Calculated properties

crystal & space group & functional & remark & result \\
\hline
ScAlO$_{3}$ & R$\bar{3}$c & HSE06+D3(BJ) & - & calculated direct gap E$_{g}$,dir 5.760 eV \\
PbBeS2 & P3m1 & HSEsol & - & calculated direct gap E$_{g}$,dir 2.093 eV \\
ZrVSe4 & Pc & PBE & doubtful: it includes the strain energy of another functional's geometry & formation energy -0.82 eV atom⁻¹ \\
TiMoVN$_{3}$ & Imm2 & PBEsol & - & density of states within about 0.2 eV of the Fermi energy 0.630 states/eV per atom \\